With r²SCAN, we obtain for the Si_Ni substitution at the CSL Σ9 (221)[1-10] symmetric tilt boundary in NiAl (CsCl structure) (Γ = 1/0.74 atoms/nm²) (remark: not checked against measurements) a ΔE_seg for the lowest-energy segregation site, bulk NiAl substitutional reference (negative = attractive) of -1.77 eV.